| crystal | space group | method | remark | result |
|---|---|---|---|---|
| tetragonal AgO₄S | I4̄, #82 | r²SCAN | - | stiffness matrix element C16 -13.8 GPa |
| hexagonal IrNb₂V₃ | P6₃/mmc, #194 | r²SCAN | - | DOS(E_F) (with SOC) 0.89 per eV per atom; cohesive energy E_c including the spin-orbit interaction 5.88 eV per atom |
| orthorhombic InPt₂Y₂ | Cmmm, #65 | r²SCAN | - | colour parameter L* 76; a* value 2; CIELAB yellow-blue coordinate b* 6; metric chroma C*_ab 6 |
| monoclinic CeMgN₃Tc | P2₁/m, #11 | HSE06 | - | theoretical direct gap E_g^dir 0.98 eV; theoretical electronic band gap E_g with SOC included 0.91 eV |
| monoclinic NdRb₃Te₆Tm₂ | C2/m, #12 | r²SCAN+rVV10 | 4f levels left out | theoretical band gap E_g 1.6 eV |
| tetragonal La₂P₂Y | P4/mbm, #127 | r²SCAN+rVV10 | - | electronic DOS at the Fermi energy 0.81 per eV per atom |
| tetragonal Ba₂Cu₆P₅ | I4/mmm, #139 | r²SCAN | - | unscreened plasma frequency 4.12 eV; Fermi velocity v_F (rms) 5.14 ×10⁵ m/s; λ × ρ_0 15.6 ×10⁻¹⁶ Ω m²; lowest free-carrier plasma energy 2.20 eV; plasma frequency along the direction where it is highest 4.80 eV; resistivity × MFP along the best axis 11.7 ×10⁻¹⁶ Ω m² |
| Zr2Ti5NbCo2 | P4/mbm | r²SCAN | - | worst-axis resistivity scaling figure of merit ρ_0 × λ 28.1 ×10⁻¹⁶ Ω m² |
| orthorhombic Ba₄Ir₂O₁₀Zn | Cmc2₁, #36 | r²SCAN | - | mass per unit volume 7.47 g cm⁻³ |
| triclinic Cu₃Pt₂Zn₆ | P1, #1 | r²SCAN | - | ε_2 at 0.5 eV excluding the intraband (Drude) term 90; ε_2 at 0.75 eV excluding the intraband (Drude) term 64; ε_2 at 1 eV excluding the intraband (Drude) term 44; ε_2 at 1.25 eV excluding the intraband (Drude) term 29; ε_2 at 1.5 eV excluding the intraband (Drude) term 20; ε_2 at 2 eV excluding the intraband (Drude) term 11 |
| rhombohedral Au₄BaMg₂Zn | R3̄m, #166 | r²SCAN | - | unscreened plasma frequency 4.54 eV; Fermi velocity v_F (rms) 6.58 ×10⁵ m/s; λ × ρ_0 17.7 ×10⁻¹⁶ Ω m²; lowest free-carrier plasma energy 2.56 eV; plasma frequency along the direction where it is highest 5.26 eV; resistivity × MFP along the best axis 13.9 ×10⁻¹⁶ Ω m² |
| Hf3C2 | R-3m | r²SCAN | - | reflectance dip wavelength 740 nm; reflectance at the local minimum of the reflection spectrum 40 % |
| triclinic Cr₂O₂₄P₆SbTi₃ | P1, #1 | r²SCAN+U | - | average net Bader charge per Cr atom 1.58 e; average net Bader charge per Ti atom 2.38 e; average net Bader charge per Sb atom 2.19 e; average net Bader charge per P atom 3.90 e; average net Bader charge per O atom -1.49 e |
| orthorhombic CoF₈Na₅ | Cmmm, #65 | r²SCAN+U | - | energy above hull (E_hull) 33 meV/atom; mass per unit volume 2.78 g cm⁻³ |
| monoclinic Ca₂EuO₆Ta | Pc, #7 | r²SCAN | - | first-neighbor distance r(Ta–O) 1.97 angstrom; first-neighbor distance r(Ca–O) 2.25 angstrom; first-neighbor distance r(Eu–O) 2.28 angstrom |
| monoclinic Ga₅In₆Sn | C2/m, #12 | r²SCAN | - | electronic DOS at the Fermi energy 0.42 per eV per atom |